Simulation summary

Task: estimate the DFT-PBEsol result for trigonal Sn2CuAu(11-20) [P-3m1] (t_film = 8.6 Å).
Answer: work function 4.55 eV

Task: estimate the r2SCAN+rVV10 result for a freestanding sheet of monoclinic Ni3CuI8 [C2/m] (thickness 1 layer).
Answer: work function 5.69 eV

Q: What does DFT-PBEsol give for the (010) surface of Ti2CN [Pmmn] (8.5 Å film)?
A: The work function is 3.55 eV.

Task: estimate the DFT-PBE result for a film, in (11-20) orientation, of TaVC2 (t_film ≈ 9 Å, surface ∥ parent {110}_cubic, outermost V → Mo).
Answer: work function 4.34 eV

Task: estimate the DFT (r2SCAN) result for the (001) surface of rock-salt HfN [Fm-3m] (11.2 Å film).
Answer: work function 2.09 eV
Experiment gives HfN (Fm-3m) a work function of 3.7 eV.

Task: estimate the DFT-PBE result for orthorhombic PtTiSi2(010) [Pmc21] (t_film = 19.9 Å).
Answer: work function 4.67 eV

Q: What does DFT-PBE give for monoclinic NiHfGeSi(010) [P21/m] (t_film = 5.5 Å)?
A: The work function is 4.37 eV.

Task: estimate the DFT-PBE result for bcc Cr(111) (t_film = 9.9 Å) (remark: doubtful).
Answer: work function 4.09 eV
Experimentally, Cr (bcc, Im-3m) has a work function of 4.45 eV.

Q: What does DFT-PBE give for the (100) surface of WCoSi [Pnma] (9.0 Å film)?
A: The work function is 4.82 eV.

Task: estimate the DFT-PBE result for monoclinic NiPdGe2(010) [P21/m] (t_film = 3.6 Å).
Answer: work function 4.60 eV

Task: estimate the DFT-PBE result for the (100) surface of ZrTiGeSi3 [C2] (6.6 Å film).
Answer: work function 4.07 eV

Q: What does DFT-PBEsol give for hexagonal BaSi2(11-20) [P6/mmm] (t_film = 8.2 Å)?
A: The work function is 3.21 eV.

Q: What does DFT-PBEsol give for tetragonal AlCo2Nb(110) [P4/mmm] (t_film = 7.8 Å)?
A: The work function is 4.52 eV.

Task: estimate the DFT (LDA) result for tetragonal ordered Zr0.5Ti0.5S(110) [P4mm] (t_film = 4.9 Å).
Answer: work function 3.73 eV

Q: What does DFT-PBE give for cubic PbGe(110) [F-43m] (t_film = 9.1 Å)?
A: The work function is 4.30 eV.

Q: What does DFT-PBEsol give for rock-salt CdS(110) [Fm-3m] (t_film = 13.3 Å)?
A: The work function is 5.00 eV.
Measurements on CdS (P63mc) find a work function of 5.01 eV.